Simulation summary

crystal  symmetry  case  theory  remark  result
GaAlSe3  -  sheet  DFT-HSE06  -  electron affinity 4.2 eV
CuO (cupric oxide)  P42/mmc, tetragonal  Cu-site Ag (AgCu), 1 in 16  HISS  doubtful: the cells may differ in a second way, such as a distortion that only some of them made, so their differences needn't come from the stated change  density of states within about 0.4 eV of the Fermi level 0.206 states/eV per atom
TiRuO3  R-3, rhombohedral  neutral C at an interstitial site (C_i), 40-atom cell, from the pure elements  DFT-HSE06  doubtful: it includes the strain energy of another functional's geometry  defect formation energy 4.2 eV
Ag2TeI6  P-31m, trigonal  nanosheet, 1 layer  HSE06+D3  -  mean distance to the nearest neighbour 2.968 Å; height between the outermost atoms 3.454 Å; lattice constant a 7.443 Å
Sc4S5Se  C2/m, monoclinic  -  DFT-PBEsol  -  calculated gap between filled and empty levels 0.000 eV
V2Se3  P21/m, monoclinic  -  r2SCAN+SOC  -  density of states within about 0.4 eV of the Fermi level 0.674 states/eV per atom
HfZr2CrN4  I-4m2  neutral Hf vacancy, 32-atom cell  v2-sregTM  -  density of states within about 0.4 eV of the Fermi level 0.339 states/eV per atom; spin polarisation near the Fermi level 22.22 %; largest spin moment on one atom 2.850 μB
Sr3Ca2Al5Sn  P-6m2  neutral H interstitial, 33-atom cell  DFT-r2SCAN  -  largest shift of a host atom 0.547 Å
HfTi2C2N  P3m1, trigonal  (11-20) facet, 6.2 Å film  DFT-PBEsol  -  density of states within about 0.2 eV of the Fermi level 0.534 states/eV per atom
BaBiBO4 (barium bismuth oxyborate)  C2/m, monoclinic  neutral interstitial O (O_i), 42-atom cell, from the pure elements  DFT-PBEsol  doubtful: it relaxed to a cell whose proportions differ from the given one's by over 8%  defect formation energy 0.6 eV
IrS2O8  C2/m, monoclinic  -  rVV10  -  largest spin moment on one atom 0.483 μB
Sb4Te2Se  C2/m, monoclinic  -  N12  -  calculated gap between filled and empty levels 0.000 eV
NbWMoS6  P3m1  Ta substituting for Nb, 1 in 4  r2SCAN+D3(BJ)  doubtful: the cells may differ in a second way, such as a distortion that only some of them made, so their differences needn't come from the stated change  density of states within about 0.4 eV of the Fermi level 0.236 states/eV per atom
SrCaCu2P2  P-3m1, trigonal  neutral Ca on the Cu site (CaCu), 24-atom cell, from the pure elements  DFT-HSE06  doubtful: it includes the strain energy of another functional's geometry  defect formation energy 2.2 eV
LaYCu4Si4  Cmmm, orthorhombic  -  HSE12s  -  transverse speed of sound in a polycrystal 3.613 km/s; elastic Debye temperature 466.6 K
tetragonal strontium hafnate  I4/mcm, tetragonal  Hf-site Bi (BiHf), 1 in 8  DFT-r2SCAN  -  lattice constant a 5.770 Å; lattice constant c 8.357 Å; mean distance from the doped site to its 6 nearest neighbours 2.183 Å; change in volume per atom 1.703 %